SiHOCH(CH3)2 adsorbed on Si/Ti-terminated C54-TiSi2(131) (axes a < b < c) / rev-vdW-DF2 / nearest-neighbour O_ads–Ti_surf distance: 2.04 Å / minimum Si-Si bond length between adsorbate and surface: 2.37 Å / nearest-neighbour Si_ads–Ti_surf distance: 2.83 Å / C-C bond length of the adsorbed species: 1.52 Å / d(C–O) in the adsorbate: 1.46 Å / d(O–Si) in the adsorbate: 1.82 Å